## RaMg (#221)
PBEsol results
electron-phonon-coupling-weighted log-average phonon energy: 8.5 meV
product λ⟨ω²⟩ of EPC constant and mean square phonon frequency: 41 meV²

## Ba3Pd2 (R3m)
PBEsol results
electron-phonon-coupling-weighted log-average phonon energy: 4.8 meV
product λ⟨ω²⟩ of EPC constant and mean square phonon frequency: 7 meV²

## La₂Au (#36)
PBEsol results
electron-phonon-coupling-weighted log-average phonon energy: 7.3 meV
λ_L (clean limit): 88 nm
intrinsic coherence length ξ_0: 168 nm
Fermi-surface variation of the superconducting energy gap Δ: 24 %
product λ⟨ω²⟩ of EPC constant and mean square phonon frequency: 48 meV²

## Pd2CuAgH2 (Cmmm)
PBEsol results
electron-phonon-coupling-weighted log-average phonon energy: 35.0 meV
λ_L (clean limit): 39 nm
intrinsic coherence length ξ_0: 7459 nm
product λ⟨ω²⟩ of EPC constant and mean square phonon frequency: 1149 meV²

## ThPd2B2C (I4/mmm)
PBEsol results
electron-phonon-coupling-weighted log-average phonon energy: 20.5 meV
λ_L (clean limit): 51 nm
intrinsic coherence length ξ_0: 33 nm
Fermi-surface variation of the superconducting energy gap Δ: 72 %
product λ⟨ω²⟩ of EPC constant and mean square phonon frequency: 987 meV²

## LiMg3 (Fm-3m)
PBEsol results
electron-phonon-coupling-weighted log-average phonon energy: 19.2 meV
product λ⟨ω²⟩ of EPC constant and mean square phonon frequency: 146 meV²

## ThBe2Si2 (I4/mmm)
PBEsol results
electron-phonon-coupling-weighted log-average phonon energy: 19.5 meV
λ_L (clean limit): 48 nm
intrinsic coherence length ξ_0: 218 nm
Fermi-surface variation of the superconducting energy gap Δ: 59 %
product λ⟨ω²⟩ of EPC constant and mean square phonon frequency: 498 meV²

## Sr2Pd2Ag (Immm)
PBEsol results
electron-phonon-coupling-weighted log-average phonon energy: 9.6 meV
product λ⟨ω²⟩ of EPC constant and mean square phonon frequency: 18 meV²

## SrHg3 (P63/mmc)
PBEsol results
electron-phonon-coupling-weighted log-average phonon energy: 3.1 meV
λ_L (clean limit): 54 nm
intrinsic coherence length ξ_0: 193 nm
Fermi-surface variation of the superconducting energy gap Δ: 31 %
product λ⟨ω²⟩ of EPC constant and mean square phonon frequency: 31 meV²

## GaAlB (P-3m1)
PBEsol results
electron-phonon-coupling-weighted log-average phonon energy: 13.5 meV
λ_L (clean limit): 28 nm
intrinsic coherence length ξ_0: 268 nm
Fermi-surface variation of the superconducting energy gap Δ: 59 %
product λ⟨ω²⟩ of EPC constant and mean square phonon frequency: 523 meV²

## NaCl-type thorium mononitride
PBEsol results
electron-phonon-coupling-weighted log-average phonon energy: 23.7 meV
λ_L (clean limit): 36 nm
intrinsic coherence length ξ_0: 612 nm
Fermi-surface variation of the superconducting energy gap Δ: 43 %
product λ⟨ω²⟩ of EPC constant and mean square phonon frequency: 430 meV²

## CoAlSi (F-43m)
PBEsol results
electron-phonon-coupling-weighted log-average phonon energy: 19.8 meV
λ_L (clean limit): 37 nm
intrinsic coherence length ξ_0: 139 nm
Fermi-surface variation of the superconducting energy gap Δ: 38 %
product λ⟨ω²⟩ of EPC constant and mean square phonon frequency: 385 meV²